DFT results

| Crystal | System | Functional | Remark | (+3/-1) charge transition level above the VBM of amorphous InGaZn4O7 [eV] |
|---|---|---|---|---|
| N_O near the a-HfO2/a-InGaZn4O7 interface | in the amorphous InGaZn4O7, 0.5 Å away from interface 1 | HISS | one site in one model; the glass itself may hold the carrier; the defect moves or rebonds away from this site; the same calculation in HSE06 missed its lab check | 2.41 |